DFT results

Task: estimate the PBEsol+DMFT result for the (001) face of Ti₄C₂O in C2/m (film thickness 4.6 Å).
Answer: largest lasting magnetic moment of any d shell in the paramagnetic regime 0.139 μ_B, max. d-shell μ_inst 1.542 μ_B and mass enhancement factor 1.184

Q: What does PET-OMat-S (machine-learned potential) give for Ba₂LiAg₃In₂Ge₂ in Pmm2?
A: The V/N is 25.8 Å³/atom.

Task: estimate the HSE06 hybrid DFT result for the (110) surface of VRh4Pt4 in I4/mmm (17.3 Å film).
Answer: calculated bandgap energy 0.00 eV

Q: What does r²SCAN+SOC give for the (100) surface of Nb5Sn in Cmmm (6.9 Å film)?
A: The E_vac − EF is 4.65 eV.

Q: What does HSE06 hybrid DFT give for the (100) face of Fe-Pt-Ni compound Fe₃PtNi₃ in I4mm (film thickness 3.8 Å) (remark: doubtful: it includes the strain energy of another functional's geometry)?
A: The surface energy γ is 1.90 J/m².

Task: estimate the r2SCAN meta-GGA result for the (100) face of Ca-Au-Ag compound Ca₆AuAg in I4/mmm (film thickness 5.2 Å).
Answer: mean nearest-neighbor separation 3.150 Å, z_max − z_min of the slab's atomic positions 2.735 Å and minimum interatomic distance 2.910 Å

Task: estimate the r2SCAN meta-GGA result for a Bi-on-S substitution (Bi_S) in cesium gadolinium sulfide (CsGdS₂) in P6₃/mmc (1 of 16 replaced) (remark: doubtful: the run may have ended in a false, metastable or unconverged electronic or spin state).
Answer: net magnetic moment of the simulation cell (spin only) 57 μ_B

Q: What does HSE06 hybrid DFT give for a Pb-on-Tl substitution (Pb_Tl) in Tl₂TeCl₂Br₄ in C2/m (1 of 8 replaced) (remark: doubtful: it includes the strain energy of another functional's geometry)?
A: The ΔE_sub is 1.23 eV.